We ran HSE on Cu3Au3Ga2 (Fmmm) (remark: doubtful: it relaxed to a cell whose proportions differ from the given one's by over 8%) and found that its calculated energy gap is 0.00 eV.
We ran HSE12+SOC on orthorhombic CMo₂N₃Ti₂ (Imm2) and found that its calculated energy gap is 0.00 eV.
When rhombohedral CInTi₂ (R3m) is calculated with HSE, the calculated energy gap is 0.00 eV. Experiment gives CInTi2 (P63/mmc) a band gap of 0 eV (a metal, no gap).
When trigonal S₂Se₆Te₂Zr₅ (P3m1) is calculated with HSE, the calculated energy gap is 0.00 eV.
We ran QSGW on rhombohedral BaO₃Sn (R-3c) and found that its calculated energy gap is 3.75 eV. In experiments on BaO3Sn (perovskite, Pm-3m), the band gap is 3.2 eV.
When trigonal CaMg₂P₂ (P-3m1) is calculated with DD-RSH-CAM, the calculated energy gap is 2.21 eV.
When tetragonal Al₂InN₄Sc (P-4m2) (ε_biax = +2.4% in the (001) plane) is calculated with HSE, the calculated energy gap is 3.12 eV.
When rock-salt NTi (+2.4% biaxial (111) strain at constant perpendicular cell length) is calculated with HSE, the calculated energy gap is 0.00 eV. As measured, unstrained NTi (rock-salt (B1), Fm-3m) has a band gap of 0 eV (a metal, no gap).
We ran WC on tetragonal AlF₅Li₂ (P4/mmm) and found that its calculated energy gap is 5.99 eV.
When trigonal Al₂Ga₂N₃P (P3m1) (+1.6% biaxial (0001) strain at constant perpendicular cell length) is calculated with HSE, the calculated energy gap is 0.00 eV.
When rhombohedral CPbSi₈ (R3m) is calculated with GGA-PBEsol, the calculated energy gap is 0.00 eV.
When monoclinic BaO₃Pb (fixed SrPbO₃ cell) is calculated with HSE, the calculated energy gap is 2.34 eV.
We ran DFT-LDA on Si4C3Ge (P-43m) (+3% biaxial strain in the (001) plane, other dimensions held) and found that its calculated energy gap is 0.00 eV.
We ran HSE on monoclinic Mo₂TaW (C2/m) and found that its calculated energy gap is 0.00 eV.
When Zn2Cd3S3Te2 (R3m) is calculated with HSE, the calculated energy gap is 0.73 eV.
We ran HSE on tetragonal CdMgTe₄Zn₂ (I-4) and found that its calculated energy gap is 2.25 eV.